Simulation summary

DFT-r2SCAN run on ruthenium cobalt nickel silicide RuCoNi₂Si₈ in Fmmm, no. 69, Cu substitutional on Ni, 1 in 4 finished: length of lattice vector a = 7.722 Å, unit-cell edge length b = 7.720 Å, unit-cell parameter c = 10.80 Å, average distance from the impurity site to the 8 nearest atoms = 2.400 Å, relative change in volume per atom = 0.991 %
BEEF-vdW run on Cs₂RhF₄Cl₂ in I4/mmm, no. 139 finished: largest atomic spin magnetic moment = 0.722 μ_B